Q: What does r2SCAN+rVV10 give for CuI5Br4 (space group No. 82)?
A: The field gradient Vzz at Br is 61.69 10²¹ V/m², the asymmetry η of the gradient at Br is 0.40, the quadrupole resonance frequency of ⁷⁹Br is 236.4 MHz and the quadrupole coupling of ⁷⁹Br is 460.5 MHz.

Q: What does r2SCAN+rVV10 give for YBr3Cl6 (space group No. 148)?
A: The field gradient Vzz at Br is 129.16 10²¹ V/m², the asymmetry η of the gradient at Br is 0.03, the quadrupole resonance frequency of ⁷⁹Br is 482.1 MHz and the quadrupole coupling of ⁷⁹Br is 964.1 MHz.

Task: estimate the r2SCAN+rVV10 result for AgPb2Br5 (space group C2/c).
Answer: field gradient Vzz at Br 11.70 10²¹ V/m², asymmetry η of the gradient at Br 0.76, quadrupole resonance frequency of ⁷⁹Br 47.6 MHz and quadrupole coupling of ⁷⁹Br 87.30 MHz

Q: What does r2SCAN meta-GGA give for Cs2PdBr6 (space group P-3m1)?
A: The field gradient Vzz at Br is 58.22 10²¹ V/m², the asymmetry η of the gradient at Br is 0.08, the quadrupole resonance frequency of ⁷⁹Br is 217.5 MHz and the quadrupole coupling of ⁷⁹Br is 434.6 MHz.

Q: What does r2SCAN+rVV10 give for K2PdBr6 (space group Fm-3m)?
A: The field gradient Vzz at Br is 54.28 10²¹ V/m², the asymmetry η of the gradient at Br is 0.00, the quadrupole resonance frequency of ⁷⁹Br is 202.6 MHz and the quadrupole coupling of ⁷⁹Br is 405.19 MHz.

Q: What does r2SCAN+rVV10 give for Bi2O2BrCl3 (space group No. 8)?
A: The field gradient Vzz at Br is 118.39 10²¹ V/m², the asymmetry η of the gradient at Br is 0.05, the quadrupole resonance frequency of ⁷⁹Br is 442.1 MHz and the quadrupole coupling of ⁷⁹Br is 883.7 MHz.

Task: estimate the r2SCAN+D4 with spin-orbit coupling result for GaTeBr3Cl4 (space group No. 143) (element: Br).
Answer: field gradient Vzz at Br 64.76 10²¹ V/m², asymmetry η of the gradient at Br 0.05, quadrupole coupling of ⁷⁹Br 483.4 MHz and quadrupole resonance frequency of ⁷⁹Br 241.8 MHz

Q: What does r2SCAN meta-GGA give for PdP2Br4 (space group No. 71)?
A: The field gradient Vzz at Br is 63.69 10²¹ V/m², the asymmetry η of the gradient at Br is 0.13, the quadrupole resonance frequency of ⁷⁹Br is 238.3 MHz and the quadrupole coupling of ⁷⁹Br is 475.4 MHz.